DFT results

HISS predicts that a titanium–vacancy defect pair (TiHf–VO) in monoclinic hafnium oxide (on the O site with 3 Hf neighbours at a mean 2.08 Å, net spin 0 μB at charge +2 and 1 μB at charge +1) (remark: such values missed their lab check) has a vertical photoluminescence energy for electron capture at charge +2 of 2.12 eV and a vertical photoionization energy for electron emission from charge state +1 of 4.45 eV.
HSE06-D3(BJ)//r2SCAN+rVV10 with a ωB97M-V cluster correction predicts that the etch step (*O)2SiF2 + H2O(g) → (*O)SiF2(OH) + *OH (H2O breaking the Si-O back bond; once the site has reacted with 1 HF) on α-SiO2 (quartz) (10-10) with 7.6 vicinal Si–OH per nm² (1.31 nm² cell) (remark: r2SCAN+rVV10 missed its lab check on barriers; a higher saddle may lie on the way) has a forward barrier from the adsorbed state of 1.38 eV, a transition state energy ETS referenced to the free reactants of 0.71 eV and a back-reaction barrier of 1.10 eV.
r2SCAN on HSE06 geometries gives an yttrium–yttrium defect pair (YAl–YAl) in alpha-alumina (R-3c) (charge +2, spin 1, about C1 symmetry, nucleus: Al with 6 O at 1.83 to 1.98 Å, 1.87 Å from the atom with the most spin) a ²⁷Al quadrupolar coupling constant of -2.12 MHz and a Voronoi spin population of the atom of -0.006 electrons.